First-principles data

formula  symmetry  case  functional  remark  result
Hf2ZrTi2S10  P3m1  Fe substituting for Ti (site 1 of 2), 1 in 6  r2SCAN+rVV10  -  substitution energy 4.14 eV
Ti6NO  P-31c  neutral O vacancy, 64-atom cell, from the pure elements  r2SCAN  -  defect formation energy 6.29 eV
tetragonal AlGa<sub>3</sub>La  I4mm  (100)-oriented surface, thickness t = 6.7 Å  HSEsol  doubtful: it includes the strain energy of another functional's geometry  surface energy 0.81 J/m2
trigonal NiRuSrO<sub>6</sub>  P312  -  BLYP  -  density of states within about 0.4 eV of the Fermi level 0.475 states/eV per atom; spin polarisation near the Fermi level 38.89 %; largest spin moment on one atom 1.072 μB
ScInMnSe3  Cmcm  (110) surface, 7.4 Å film  PBEsol  not the ground state  net moment 0.80 μB/atom
TiCu2F8  P-3m1  -  PBEsol  -  net moment 0.04 μB/atom
triclinic AuCuB<sub>2</sub>S<sub>4</sub>  P1  -  r2SCAN  -  volume 16.9 Å³/atom
tetragonal MnScSi  P4/nmm  (001)-oriented surface, thickness t = 13.3 Å  HSE06  -  work function 3.14 eV